First-principles data

Ag2AlBSe4 (I-4) by a model fitted to full electron-phonon transport (PBEsol, on bands fitted to HSE06's) -> peak directionally averaged thermoelectric power factor for electrons, predicted by a model fit to full matrix elements 7.4 μW/(cm K²)